Computed values

Within r²SCAN, the neutral O vacancy (site 3 of 4) in silicon diphosphate (SiP₂O₇) [P2₁/c] (40-atom cell, chemical potentials of the pure elements) is found to have an E_form of 4.73 eV.